Calculated properties

We ran PET-MAD on Ac1 S2 Y1 (No. 166) (temperature: 1200) and found that its mean linear thermal expansion coefficient from 300 to 1200 K by molecular dynamics with a universal interatomic potential is 13.4 ppm/°C and its thermal expansion anisotropy (max − min over the cell axes) from 300 K to 1200 K in MD with a universal interatomic potential is 3.5 ppm/°C.